Simulation summary

Task: estimate the r²SCAN result for (In, La)-codoped w-AlN with In on 16.7% and La on 16.7% of cation sites (fully relaxed, single Al₃₂In₈La₈N₄₈ SQS) (remark: the same calculation in r2SCAN+rVV10 missed its lab check).
Answer: ε_xx^∞ (x ⊥ c) 5.52 and high-frequency dielectric constant parallel to the c axis 5.62